Simulation summary

hybrid DFT (HSE06) predicts that V_Ga near the interface of Si$_{3}$N$_{4}$ on polar Al$_{0.25}$Ga$_{0.75}$N surfaces (3.2 Å deep in Al$_{0.25}$Ga$_{0.75}$N, measured from interface 1 (metal-polar (0001) face of Al$_{0.25}$Ga$_{0.75}$N against Si$_{3}$N$_{4}$), 4 N neighbours) (remark: one site in one model; this method missed its lab check) has a vertical charge transition level above the Al$_{0.25}$Ga$_{0.75}$N VBM (charge 0 → -1) of 2.18 eV, an E$_{rel}$ (q: 0 → -1, after the vertical transition) of 0.57 eV, a vertical charge transition level above the Al$_{0.25}$Ga$_{0.75}$N VBM (charge -1 → 0) of 0.91 eV, an E$_{rel}$ (q: -1 → 0, after the vertical transition) of 0.69 eV and a total mass-weighted displacement, 0/-1 of 3.2 amu^½ Å.